At the CCSD(T)//ωB97X-D3(BJ) level, gaseous Ni(CO)3 (name: tricarbonylnickel) shows an electron affinity (adiabatic) of 1.07 eV. At the ωB97M-V//ωB97X-D3(BJ) level, gaseous WCl4(OSiMe3) (name: tetrachloro(trimethylsiloxo)tungsten) (remark: not checked against measurements) shows an electron affinity (adiabatic) of 2.87 eV. At the ωB97M-V//ωB97X-D3(BJ) level, gaseous Mo(PH3) (name: (phosphine)molybdenum) (remark: not checked against measurements; a species has a lower, rearranged form) shows an AEA (anion consists of loosely bound fragments) of 0.61 eV. According to ωB97M-V//ωB97X-D3(BJ), gaseous MnEt(CO)4 (name: tetracarbonyl(ethyl)manganese) (remark: not checked against measurements; far from the other functionals) has an adiabatic electron affinity including structural rearrangement of the anion of 1.28 eV. According to r2SCAN-D4//ωB97X-D3(BJ), gaseous W(CO)5(NH3) (name: amminepentacarbonyltungsten) (remark: not checked against measurements) has an AEA (anion consists of loosely bound fragments) of 1.13 eV and a negative-ion vertical detachment energy (ion made up of loosely held fragments) of 2.38 eV. According to CCSD(T)//ωB97X-D3(BJ), gaseous TiCl4(NCMe) (name: (acetonitrile)tetrachlorotitanium) (remark: not checked against measurements; a large triples correction; the ion may have a lower form) has an AEA (anion consists of loosely bound fragments) of 2.77 eV. At the B2GP-PLYP-D3(BJ)//ωB97X-D3(BJ) level, gaseous MoCl3(NCMe) (name: (acetonitrile)trichloromolybdenum) (remark: not checked against measurements; the ion may have a lower form) shows an adiabatic electron affinity including structural rearrangement of the anion of 2.57 eV. At the ωB97M-V//ωB97X-D3(BJ) level, gaseous Cr(C2Me2)(CO)3 (name: (2-butyne)tricarbonylchromium) (remark: not checked against measurements; a ground state's spin is unsure) shows an electron affinity (adiabatic) of 1.69 eV. At the B2GP-PLYP-D3(BJ)//ωB97X-D3(BJ) level, gaseous FeCl(CO) (name: carbonylchloroiron) (remark: not checked against measurements; spin-contaminated; this method's vertical and adiabatic electronic energies are in an impossible order, so at least one is poor) shows an electron affinity (adiabatic) of 1.49 eV and a VDE (anion) of 1.15 eV. According to ωB97M-V//ωB97X-D3(BJ), gaseous MoCl3(thf)2 (name: trichlorobis(tetrahydrofuran)molybdenum) (remark: not checked against measurements) has an electron affinity (adiabatic) of 1.51 eV. At the ωB97M-V//ωB97X-D3(BJ) level, gaseous Cr(O)Et2 (name: diethyloxochromium) (remark: not checked against measurements) shows an electron affinity (adiabatic) of 1.69 eV. At the ωB97M-V//ωB97X-D3(BJ) level, gaseous Sc(NH2)(NEtMe) (name: amido(ethylmethylamido)scandium) (remark: not checked against measurements) shows an electron affinity (adiabatic) of 0.60 eV. According to CCSD(T)//ωB97X-D3(BJ), gaseous BMe2(CH2Ph) (name: (benzyl)dimethylborane) (remark: not checked against measurements; the ion is at best metastable) has an adiabatic electron affinity including structural rearrangement of the anion of -0.42 eV and an anion vertical detachment energy (after anion rearrangement) of 0.49 eV. According to ωB97M-V//ωB97X-D3(BJ), gaseous Mg(SiMe3) (name: (trimethylsilyl)magnesium) (remark: not checked against measurements) has an electron affinity (adiabatic) of 0.96 eV. According to ωB97M-V//ωB97X-D3(BJ), gaseous Ga(OH)(Me-amd) (name: (N,N'-dimethylacetamidinato)(hydroxo)gallium) (remark: not checked against measurements) has an electron affinity (adiabatic) of 1.34 eV. According to ωB97M-V//ωB97X-D3(BJ), gaseous In(NHtBu)2 (name: bis(tert-butylamido)indium) (remark: not checked against measurements) has an electron affinity (adiabatic) of 1.97 eV. According to ωB97M-V//ωB97X-D3(BJ), gaseous VPhCl2 (name: dichloro(phenyl)vanadium) (remark: not checked against measurements) has an electron affinity (adiabatic) of 2.59 eV. At the B2GP-PLYP-D3(BJ)//ωB97X-D3(BJ) level, gaseous Hf(OMe)3(OSiMe3) (name: trimethoxo(trimethylsiloxo)hafnium) (remark: not checked against measurements; the ion is at best metastable) shows an electron affinity (adiabatic) of -0.67 eV and a VDE (anion) of 1.18 eV. According to B2GP-PLYP-D3(BJ)//ωB97X-D3(BJ), gaseous As(NEtMe)2(OH) (name: bis(ethylmethylamino)(hydroxy)arsine) (remark: not checked against measurements; the ion is at best metastable) has an electron affinity (adiabatic) of -0.66 eV and a VDE (anion) of 1.05 eV. According to r2SCAN-D4//ωB97X-D3(BJ), gaseous CoCp(CO)(NCMe) (name: (acetonitrile)(carbonyl)(cyclopentadienyl)cobalt) (remark: not checked against measurements; the double hybrid and the other functionals disagree; a ground state's spin is unsure; the ion may have a lower form; another form is lower in this method) has an AEA (anion consists of loosely bound fragments) of 0.68 eV. At the B2GP-PLYP-D3(BJ)//ωB97X-D3(BJ) level, gaseous Fe(C2H4)(CO)3 (name: tricarbonyl(ethylene)iron) (remark: not checked against measurements; a ground state's spin is unsure; spin-contaminated; this method's vertical and adiabatic electronic energies are in an impossible order, so at least one is poor) shows an electron affinity (adiabatic) of 2.03 eV. At the CCSD(T)//ωB97X-D3(BJ) level, gaseous AlCl2(dmp) (name: dichloro(3-dimethylaminopropyl)aluminium) (remark: not checked against measurements; the ion is at best metastable; a dipole-bound anion wouldn't show in this basis) shows an electron affinity (adiabatic) of -0.58 eV. According to r2SCAN-D4//ωB97X-D3(BJ), gaseous WCl5(NCMe) (name: (acetonitrile)pentachlorotungsten) (remark: not checked against measurements; the ion may have a lower form) has an electron affinity (adiabatic) of 2.87 eV. At the PBE0-D3(BJ)//ωB97X-D3(BJ) level, gaseous Nb(SH)3 (name: tris(sulfanyl)niobium) (remark: not checked against measurements; the neutral has a lower form; this method's vertical and adiabatic electronic energies are in an impossible order, so at least one is poor) shows an adiabatic electron affinity including structural rearrangement of the anion of 3.02 eV. According to PBE0-D3(BJ)//ωB97X-D3(BJ), gaseous BMe2Ph (name: dimethyl(phenyl)borane) (remark: not checked against measurements; more diffuse functions might bind the anion more) has an electron affinity (adiabatic) of 0.17 eV and a VDE (anion) of 0.31 eV. At the B2GP-PLYP-D3(BJ)//ωB97X-D3(BJ) level, gaseous Ni(CO)2(NCMe) (name: (acetonitrile)dicarbonylnickel) (remark: not checked against measurements; the ion may have a lower form) shows an electron affinity (adiabatic) of 0.16 eV. At the PBE0-D3(BJ)//ωB97X-D3(BJ) level, gaseous TaO2 (name: tantalum dioxide) (remark: lacks much of the ion's spin-orbit lowering) shows an electron affinity (adiabatic) of 2.06 eV. At the ωB97M-V//ωB97X-D3(BJ) level, gaseous LaCl(OtBu) (name: (tert-butoxo)chlorolanthanum) (remark: not checked against measurements) shows an electron affinity (adiabatic) of 0.95 eV. According to ωB97M-V//ωB97X-D3(BJ), gaseous La(NH2)(NMe2) (name: amido(dimethylamido)lanthanum) (remark: not checked against measurements) has an electron affinity (adiabatic) of 0.62 eV. At the B2GP-PLYP-D3(BJ)//ωB97X-D3(BJ) level, gaseous CrCp (name: (cyclopentadienyl)chromium) (remark: this method's mean absolute error is over its lab check's limit) shows an electron affinity (adiabatic) of 0.87 eV.